{"formula": "Mg2Fe6Ni6As7", "sg": "P-6", "xc": "r2SCAN", "density [g/cm^3]": 7.28, "decomposition energy (negative if stable) [meV/atom]": 112, "cohesive energy E_c [eV atom⁻¹]": 3.97, "total DOS at the Fermi energy [per eV per atom]": 0.48}
{"formula": "FeMo3O6", "sg": "Iba2", "xc": "r2SCAN+U", "remark": "the magnetic order is undecided", "total magnetic moment per atom [μB per atom]": 0.00}